Computed values

Compound & System & Functional & Remark & Result \\
\hline
bilayer of WSiGeN4 (N-Ge-N-W-N-Si-N from the bottom) on MoSi2N4 in AbBcBbA AcCbCcA stacking & sites labeled bottom to top, uppercase for anions and lowercase for cations, strained to the same lattice parameter & optB86b-vdW & not checked against measurements & energy above the AbBcBbA BaAcAaB stacking 74.74 meV per unit cell; distance from the top atomic plane of the lower layer to the bottom atomic plane of the upper layer 3.409 Å; out-of-plane potential difference (top minus bottom, in vacuum) 535.9 mV \\
gas-phase ligand exchange between Mo(CH$_3$)$_3$F$_3$ and Al(CH$_3$)$_3$ to form Mo(CH$_3$)$_4$F$_2$ and Al(CH$_3$)$_2$F & - & PBE0-D3(BJ)//ωB97X-D3(BJ) & not checked against measurements & enthalpy of reaction at 298 K -76.1 kJ mol⁻¹ \\
C dangling bond (backed by three Si, a C adatom over a second-layer C) with added Cl near the interface of SiO2 on the polar faces of 4H-SiC & 0.4 Å into a-SiO$_2$ from interface 1 (a-SiO$_2$ on Si-face (0001) 4H-SiC) & r2SCAN & one site in one model; the site was built around H, so may be tight; a lower structure may be missing; not checked against measurements & energy of the passivation reaction with atoms taken from or returned to Cl$_2$ molecules, for a Fermi level in the middle of the 4H-SiC band gap (negative when exothermic) -0.87 eV; passivation energy using HCl, liberating 1/2 H$_2$, negative when exothermic, with E$_F$ at gap centre of 4H-SiC 0.09 eV \\
rutile titanium(IV) oxide & Ru$_{\mathrm{Ti}}$ center, charge 0, spin 1, about D2h symmetry, nucleus: Ru with 6 O at 1.94 to 2.00 Å, part of the defect and with the most spin & PBEsol on HSE06 geometries & not checked against measurements & e²Qq/h for ¹⁰¹Ru 115 MHz \\
In-Ga-Zn oxide (amorphous, 1:3:6 metal atomic ratio) & In atom (bonded to 4 O; 3.06 Å from the defect) at an O vacancy holding one H (charge -1; as H on metal; the missing O was bonded to 4 Zn; nearest metals Zn at 1.6 Å, Zn at 1.8 Å, Zn at 1.8 Å, Zn at 2.3 Å and Zn at 3.1 Å) & LAK on r²SCAN geometries & such values missed their lab check, which had only other elements; a learned potential made the glass; metals trap two of the electrons, and in HSE06 such forms are almost never as stable as charge +1 & C_Q(¹¹⁵In) 164 MHz \\
diamond (carbon) & Ni$_{\mathrm{C}}$ center, net charge +2 per defect, number density 1 x 10^20/cm^3, scattering by free charge carriers excluded & PBEsol (partly with r²SCAN force constants) + T-matrix and Boltzmann transport & the same calculation in r2SCAN missed its lab check on dopants that give free carriers; from a small supercell, whose images affect the defect strongly & average phonon-defect scattering rate at 4 THz due to the mass difference only 0.88 ns⁻¹; average phonon-defect scattering rate at 6 THz due to the mass difference only 6.8 ns⁻¹; average phonon-defect scattering rate at 8 THz due to the mass difference only 48 ns⁻¹; average phonon-defect scattering rate at 12 THz due to the mass difference only 310 ns⁻¹; average phonon-defect scattering rate at 16 THz due to the mass difference only 81 ns⁻¹; average phonon-defect scattering rate at 24 THz due to the mass difference only 77 ns⁻¹ \\
amorphous In$_2$O$_3$ & O atom (bonded to 4 In; 3.82 Å from the defect) at interstitial H (charge +1; as a hydroxyl; nearest metals In at 2.4 Å, In at 2.6 Å, In at 2.7 Å, In at 2.9 Å and In at 3.0 Å) & LAK on r²SCAN geometries & such values missed their lab check; a learned potential made the glass & ¹⁷O quadrupole coupling C_Q (eQV_zz/h) 1.58 MHz \\
H$_2$O on C$_2$H$_5$-precovered Ru(10-15) (5.9 C$_2$H$_5$/nm²) & surface cell area 1.35 nm² & rev-vdW-DF2 & the layer has a lower arrangement that the search missed; the search may have missed a lower arrangement of the layer & net Bader charge of the adsorbate -0.06 e; adsorbate-induced work function change 0.05 eV; highest harmonic vibrational frequency of the adsorbate 3695 1/cm \\
aqueous [Ce(C2H4NO2)(H2O)6]²⁺ & dodecahedral, doublet, ligand bound by 1 O on N and 1 carbonyl O, protonated at amide N; ligand, in any protonation state: acetohydroxamate & ωB97M-V/SMD//B3LYP-D4 with no outer waters & - & Wiberg bond order from Ce to the ligand's O on N 0.55; WBI(Ce–O), ligand carbonyl 0.43; minimum cerium–water Wiberg bond index 0.27; largest Ce–water Wiberg bond order 0.30 \\
tetragonal P42/nmc phase of ZrO$_2$ with 6.25% of its cations replaced by Al, one adjacent cation plane after another along the c axis of the polar phase, and 1.56% of its O atoms removed for charge neutrality & Zr$_{30}$Al$_2$O$_{63}$ cell at its equilibrium lattice parameters & r2SCAN & the same calculation in r2SCAN+rVV10 missed its lab check & relative energy with respect to the ferroelectric Pca2_1 phase 8.3 meV per formula unit \\
polar tetragonal (P4mm) BaTiO$_3$(001) slab between the (001) faces of two short-circuited platinum electrodes & 17 cation planes (TiO$_2$ termination), fcc Pt in-plane strained to match the film, abrupt single-domain, top-side terminal cations entirely replaced by Nb, P away from the bottom interface, planes counted from that bottom interface & r²SCAN+rVV10 & not checked against measurements & out-of-plane polar cation–anion displacement in cation layer 13 0.15 Å; out-of-plane polar cation–anion displacement in cation layer 14 0.14 Å; out-of-plane polar cation–anion displacement in cation layer 15 0.15 Å; out-of-plane polar cation–anion displacement in cation layer 16 0.14 Å; out-of-plane polar cation–anion displacement in cation layer 17 0.37 Å \\
near-interface Si dangling bond backed by three Si, SiO$_2$ on Si(001), model 3 & 0.8 Å into the Si from interface 2, total charge 0, reaction: Si• + NH3 → Si-NH2 + H & HISS + transition-state theory with a kT/h prefactor & one path at one site in one model; the bonds that change differ from those named; the released atom ends up bonded, not free; the products have a lower arrangement; not checked against measurements & log10(k$_{reverse}$ [s⁻¹]) at 125 °C, incl. ZPE 3.0; log10(k$_{reverse}$ [s⁻¹]) at 400 °C, incl. ZPE 7.3 \\
three-coordinated Si bonded to one Ge, one O and one Si near the interface of HfO$_2$/SiO$_2$ on Si$_{0.75}$Ge$_{0.25}$(001) biaxially strained to Si & 0.6 Å into the Si0.75Ge0.25 from interface 1, the upper (001) face of Si0.75Ge0.25 against SiO2, total charge 0, reaction: Si-F → bare Si + F in a nearby bond & HISS + transition-state theory with a kT/h prefactor & one path at one site in one model; more than one step, with one saddle converged; a lower spin state wasn't relaxed; not checked against measurements & log10 of the forward rate per second at 125 °C -27.5; log10 of the forward rate per second at 400 °C -10.7; common logarithm of the reverse rate per second at 125 °C 3.9; common logarithm of the reverse rate per second at 400 °C 7.8 \\
4H-carborundum & vanadium-on-Si substitution next to a H interstitial, Si_k site, net magnetic moment 0 μB when the charge is +2 and 1 μB when it is +1 & HSE06 & such values missed their lab check & Franck–Condon shift d$_{FC}$ in charge state +2, from the geometry of charge state +1 0.52 eV; Huang–Rhys factor S for relaxation in charge state +2 from the geometry of charge state +1 10; ħΩ (charge +2, +2/+1 configuration coordinate) 46 meV; Franck–Condon shift d$_{FC}$ in charge state +1, from the geometry of charge state +2 0.46 eV; Huang–Rhys factor S for relaxation in charge state +1 from the geometry of charge state +2 10; ħΩ (charge +1, +2/+1 configuration coordinate) 39 meV \\
gaseous GeH3(OtBu) & name: (tert-butoxy)germane & binary-encounter-Bethe (BEB) theory on G0W0 levels//ωB97X-D3(BJ) & this method missed its lab check & maximum total EI cross section 17.8 Å² \\
bare MgO(100) surface & ligand transfer O* + CF4 → O-CF3* + F*, which hands F to a top Mg atom (originally bonded to 5 O), 1.41 nm² surface cell & transition-state theory on ωB97M-V//r²SCAN+rVV10 & not checked against measurements & log10 of the rate per vacant site in s⁻¹ for barrier crossing from the gas phase, 1 Torr and 150 °C -25.8; log10 of the rate per vacant site in s⁻¹ for barrier crossing from the gas phase, 1 Torr and 250 °C -20.5; log10 of the rate per vacant site in s⁻¹ for barrier crossing from the gas phase, 1 Torr and 350 °C -16.9; base-10 logarithm of the forward rate constant in s⁻¹ at 150 °C, with the adsorbed state as the initial state -18.3; base-10 logarithm of the forward rate constant in s⁻¹ at 250 °C, with the adsorbed state as the initial state -12.6; base-10 logarithm of the forward rate constant in s⁻¹ at 350 °C, with the adsorbed state as the initial state -8.7 \\